Calculated properties

A germanium substitutional on aluminum (GeAl) (next to 4 P) in Al4 As1 P3 (space group No. 25) (on 1 of 16 sublattice sites) was studied in MS1 (remark: doubtful: the moment doesn't fit the electron count, so bands are partly filled on this k-mesh), where its net spin moment of the cell equals 0.851 μB and its largest spin moment on one atom equals 0.119 μB.
Within r2SCAN, an iridium substitutional on lithium (IrLi) in Li2 O1 (space group No. 225) (on 1 of 32 sublattice sites) is found to have a net spin moment of the cell of 2 μB.